Calculations on 4H-SrMnO3 ((0001) biaxial strain, ε = -1.5%) with PBE (remark: not the ground state) yield a net spin moment of 0.60 μB per atom.

Calculations on TiVMoN3 (titanium vanadium molybdenum nitride) [P3m1, #156] (under an applied pressure of 3 GPa) with PBEsol yield a density of states N(E) averaged over approximately EF ± 0.2 eV of 0.517 states/eV per atom.

Calculations on Pb2HfZrO6 (lead hafnium zirconium oxide) [P4/mmm, #123] with PBEsol yield a mean atomic volume of 14.0 A^3/atom.

Calculations on Hf3Cu4As2 (hafnium copper arsenide) [P-62m, #189] with LAK yield a density of states N(E) averaged over approximately EF ± 0.2 eV of 0.324 states/eV per atom.